Computed values

formula  symmetry  system  method  E_form [eV per atom]
CuMg2AlSe4  I-4  -  r2SCAN+rVV10  -1.08
NbPt  Pmma, No. 51  -  DFT-r2SCAN  -0.69
Nb6RhPd  Pm-3, No. 200  -  DFT-r2SCAN  -0.24
ZnMnF6  R-3, No. 148  -  r2SCAN+U  -2.58
Zr4RuTe4  I4/m, No. 87  nonmagnetic calculation  DFT-r2SCAN  -0.85
Cu16Al15SbSe16S16  C2, No. 5  -  HSEsol  -0.84
AcGaO3  Pm-3m, No. 221  -  DFT-r2SCAN  -2.96
ErNi4B  P6/mmm, No. 191  -  DFT-r2SCAN  -0.50